{"formula": "NbWMo2Te8", "sg": "P-6m2", "xc": "r²SCAN", "remark": "doubtful: it includes the strain energy of another functional's geometry", "ΔH_f [eV/atom]": -0.28}
{"formula": "BiNbSe4", "sg": "P2/m", "xc": "PBE+D3(BJ)", "ΔH_f [eV/atom]": -0.49}
{"formula": "Lu₂MnO₄", "sg": "P4/ncc", "xc": "PBE+U", "ΔH_f [eV/atom]": -3.31}
{"formula": "TiBiFe₂O₆", "sg": "R3", "xc": "r²SCAN", "remark": "not the ground state; doubtful: it includes the strain energy of another functional's geometry", "ΔH_f [eV/atom]": -1.95}
{"formula": "Al₃PAsSb", "sg": "P3m1", "xc": "GGA-PBE", "ΔH_f [eV/atom]": -0.37}
{"formula": "In3Cu5O4", "sg": "C2", "xc": "PBEsol+D3(BJ)", "remark": "doubtful: it includes the strain energy of another functional's geometry", "ΔH_f [eV/atom]": -0.32}
{"formula": "GaAlNP", "sg": "Pmm2", "xc": "r²SCAN", "ΔH_f [eV/atom]": -0.60}
{"formula": "YScInN₃", "sg": "Imm2", "xc": "PET-OMat-S (machine-learned potential)", "ΔH_f [eV/atom]": -1.13}
{"formula": "Ga₃Al₃As₂Sb₄", "sg": "Cm", "xc": "GGA-PBEsol", "ΔH_f [eV/atom]": -0.19}
{"formula": "cubic hafnium(IV) oxide", "xc": "DFT-LDA", "remark": "doubtful: it includes the strain energy of another functional's geometry", "ΔH_f [eV/atom]": -3.84, "measured": "HfO2 (phase not stated): formation enthalpy -1094 kJ/mol"}
{"formula": "HgSiN₂", "sg": "P6̄m2", "xc": "PBE+D3(BJ)", "ΔH_f [eV/atom]": 1.18}
{"formula": "Pb₂AlTaO₆", "sg": "P4/mmm", "xc": "GGA-PBE", "remark": "doubtful: it includes the strain energy of another functional's geometry", "ΔH_f [eV/atom]": -2.16}
{"formula": "LiSbS₂", "sg": "C2/c", "xc": "PW91", "remark": "doubtful: it includes the strain energy of another functional's geometry", "ΔH_f [eV/atom]": -0.69}
{"formula": "SnHg₃Se₃Te", "sg": "P4mm", "xc": "rev-vdW-DF2", "ΔH_f [eV/atom]": -0.16}
{"formula": "SiSn", "sg": "Cm", "xc": "SevenNet-0 (machine-learned potential)", "ΔH_f [eV/atom]": 0.15}
{"formula": "MgCdZnSe3", "sg": "P3m1", "xc": "GGA-PBEsol", "ΔH_f [eV/atom]": -0.79}